Computed values

- α-quartz SiO2(10-10) with 7.6 vicinal silanols per nm², etch step (*O)2SiF2 + HCl(g) → (*O)SiClF2 + *OH (HCl breaking the Si-O back bond; once the site has reacted with 1 HF), 1.31 nm² cell: r2SCAN+rVV10 highest occupied level of the slab relative to the vacuum level before reaction -8.29 eV, LUMO level of the slab before the etch step (E_vac = 0) -2.08 eV, Δμz per cell (TS − initial surface, z pointing out of the surface) -0.35 e Å